We ran r2SCAN on a suspended (010)-oriented film, 1.85 nm in thickness, of titanium disilicide (TiSi₂) (Fddd, #70) (27-atomic-layer slab, Si termination on both sides, each truncated 0.72 Å above the underlying Ti layer, current in the [101̄] direction at 300 K, axes chosen so that a < b < c) (remark: not checked against measurements) and found that its ballistic conductance per width is 10.5 G₀/nm, its ballistic conductance per cross-sectional area is 0.439 ×10¹⁵ S/m², its ratio to the bulk's ballistic conductance per area is 0.754 and its ratio to the bulk's conductivity (at the same constant relaxation time) is 0.517. We ran one-shot HSE06 on r2SCAN+rVV10 orbitals and geometries on a free-standing HfO₂ slab (parent phase: monoclinic P21/c, orientation: (010), cation layers: 6) (clean surface) (remark: not checked against measurements; the k-mesh can miss a band edge) and found that its ionisation energy (mean of both faces) is 9.11 eV, its electron affinity (mean of both faces) is 3.47 eV and its calculated band gap (counting any surface states) is 5.6 eV. We ran r2SCAN+rVV10//rev-vdW-DF2 on the reaction CCHCHCCHC* → CHCCHCHC* + C* on Rh(111) (remark: not checked against measurements; the slab's lower magnetic state isn't used) and found that its reaction energy (each species adsorbed separately) is 0.23 eV. We ran rev-vdW-DF2//r2SCAN+rVV10 on isopropoxodimethylaluminium adsorbed on a full inhibitor layer of acetylacetone (enol) (bound by Hacac → C5H7O2* + ½ H2; 2.7 per nm²) on bare Cu(111) surface (A = 1.48 nm² per cell) (remark: not checked against measurements; the inhibitors move aside, over an unknown barrier) and found that its molecular adsorption energy (negative if bound) is -1.12 eV. We ran RPBE + defect scattering theory on Cl replacing Al in Mo₃Al (Pm-3n) (remark: not checked against measurements) and found that its residual resistivity in the dilute limit is 23.7 μΩ cm per at.%. We ran HISS on the Cᵢ–S_Si complex in c-silicon (spin magnetic moments of 1 and 0 μB in charge states +1 and 0, respectively) (remark: the same atoms are lower as another defect; such values missed their lab check) and found that its relaxation energy (charge +1, from the geometry of charge 0) is 0.14 eV, its Huang Rhys factor (charge +1, from the geometry of charge 0) is 4.2, its effective phonon energy (charge +1, along the +1/0 configuration coordinate) is 33 meV, its relaxation energy (charge 0, from the geometry of charge +1) is 0.15 eV, its Huang Rhys factor (charge 0, from the geometry of charge +1) is 4.2 and its effective phonon energy (charge 0, along the +1/0 configuration coordinate) is 35 meV. When the TiN/Al₀.₆₇Sc₀.₃₃N/TiN stack in short circuit ((0001)-oriented wurtzite film, Ti-terminated (111) electrodes) (8 cation planes thick, ordered alloy with zigzag chains of the rarer cation, at -1% biaxial strain, rock-salt TiN strained to fit the film, abrupt single-domain model) is calculated with r2SCAN+rVV10 (remark: not checked against measurements), the mean out-of-plane polar cation-anion offset in the bulk is 0.54 Å. We ran r2SCAN on an O atom (of a hydroxyl; neighbours Ga at 1.89 Å (which has 4 O), Zn at 2.05 Å (3 O), Zn at 2.26 Å (5 O); H at 0.976 Å; 0.98 Å from the defect) at interstitial H (charge -1; as a hydroxyl; nearest metals Zn at 2.4 Å, Zn at 2.5 Å, Ga at 2.5 Å, Ga at 2.8 Å and In at 3.2 Å) in amorphous InGaZnO_x (In/Ga/Zn molar ratio 1/1/4) (remark: not checked against measurements; a learned potential made the glass; it may ionize in a larger cell; metals trap two of the electrons, and in HSE06 such forms are almost never as stable as charge +1; includes a lasting rearrangement of the glass; without the cell's charged background, about 0.2 eV higher per unit of positive charge; with the core hole its sign may differ) and found that its initial-state O 1s binding-energy shift (relative to its element's mean in the defect-free film) is 0.84 eV and its initial-state O 1s binding-energy shift (relative to the same atom without the defect) is 0.53 eV. When the ligand transfer F* + Hhfac → hfac* + HF, which hands hfac to a top Zr atom (originally bonded to 5 F and 3 O) on fluorinated m-ZrO₂(1̄11), F areal density 18.0 × 10¹⁴ cm⁻² (surface area of 1.33 nm² per cell) is calculated with transition-state theory on rev-vdW-DF2//r2SCAN+rVV10 (remark: r2SCAN+rVV10 missed its lab check on barriers; a lower path may exist; the starting site has a lower form; the surface is metastable, as it has a lower form), the log10 of the rate of crossing the barrier in s⁻¹ (from the gas at 1 Torr, per free site, 150 °C) is -9.6, the log10 of the rate of crossing the barrier in s⁻¹ (from the gas at 1 Torr, per free site, 250 °C) is -7.8, the log10 of the rate of crossing the barrier in s⁻¹ (from the gas at 1 Torr, per free site, 350 °C) is -6.6, the log10 of the rate constant of crossing the barrier in s⁻¹ (from the adsorbed state, 150 °C) is -1.8, the log10 of the rate constant of crossing the barrier in s⁻¹ (from the adsorbed state, 250 °C) is 1.0 and the log10 of the rate constant of crossing the barrier in s⁻¹ (from the adsorbed state, 350 °C) is 2.9. We ran r2SCAN+rVV10 on rescaled r2SCAN geometries on Cl trapped at a vacancy of Ta in TaC (Fm-3m) (remark: not checked against measurements; the small cell strains the interstitial, raising its energy) and found that its log10 of the vacancies per host atom needed to trap half of the Cl (100 °C) is -62.3, its log10 of the vacancies per host atom needed to trap half of the Cl (400 °C) is -34.9 and its log10 of the vacancies per host atom needed to trap half of the Cl (800 °C) is -22.1. When TaMo2B2 (P4/mbm) (r2SCAN structure) is calculated with LAK + Boltzmann transport with a constant mean free path (remark: the same calculation in r2SCAN missed its lab check), the apparent carrier density from the size of the mean Hall coefficient at 295 K is 2.97 ×10²² cm⁻³ and the Hall mobility at 295 K per nm of mean free path is 2.02 cm²/(V s). We ran CCSD(T)//PBE0-D3(BJ) on the gas-phase reaction GaCl2(NH2) → GaCl2 + NH2 (remark: not checked against measurements) and found that its bond dissociation enthalpy at 298 K is 369.1 kJ/mol. We ran rev-vdW-DF2 on the band of the bend of OH bonded to two Al and Hf (the higher in wavenumber of 2 such; 2 modes per cell) at the reacting site before the step O-H* + O-HfCl3* → (O)2HfCl2* + HCl (earlier: HfCl4 binds at O-H and loses Cl as HCl) on surface-hydroxylated α-Al₂O₃(0001) with bridge-bonded OH at an areal density of 15.3 nm⁻² (in-plane cell area of 1.4 nm²) (remark: such values missed their lab check in r2SCAN+rVV10) and found that its harmonic wavenumber (intensity-weighted mean) is 1098 cm-1. When Li₂Ni₁₂P₇ (P6̄, #174) (after r2SCAN structural relaxation) is calculated with LAK + Boltzmann transport with a constant mean free path (remark: not checked against measurements), the transverse orbital magnetoresistance Δρ/ρ (averaged over three axes, with field times mean free path at 100 T nm) is 2.2 %, the transverse orbital magnetoresistance Δρ/ρ (averaged over three axes, with field times mean free path at 1000 T nm) is 66 %, the longitudinal orbital magnetoresistance Δρ/ρ (averaged over three axes, with field times mean free path at 100 T nm) is 1.1 % and the longitudinal orbital magnetoresistance Δρ/ρ (averaged over three axes, with field times mean free path at 1000 T nm) is 23 %. We ran rev-vdW-DF2 on gaseous Zr(C9H13)(C5H5)Cl2 (C9H13 has SMILES CCCCc1ccc[cH-]1) (from the crystal with space group Pna21, 4 formula units per primitive cell) and found that its dipole moment is 4.43 D, its mean Zr-Cl bond length is 2.427 Å and its mean Zr-C bond length is 2.534 Å. When tetrakis(dimethylamido)hafnium adsorbed on a full inhibitor layer of butylphosphonic acid (bound by BuPO3H2 + OH* → PC4H10O3* + H2O; 3.4 per nm²) on amorphous SiO₂ with 4.1×10¹⁴ OH/cm² (A = 1.45 nm² per cell) is calculated with ωB97M-V//r2SCAN+rVV10 (remark: not checked against measurements; one patch of a glass that a learned potential made; the slab has a lower form), the molecular adsorption energy (negative if bound) is -0.90 eV.